Simulation summary

trigonal PbInGe4N7 in P31c, (10-11) surface by r2SCAN (remark: perhaps lowered by a distortion) -> surface energy σ 1.54 J/m2
Cu2ZnSiS4 in Cmcm, (110) surface by r2SCAN -> surface energy σ 0.16 J/m2
triclinic Hf6Ge11 in P1, (120) surface by r2SCAN -> surface energy σ 1.27 J/m2
tetragonal TiRh2Cu in P42/mmc, (111) surface by r2SCAN -> surface energy σ 2.37 J/m2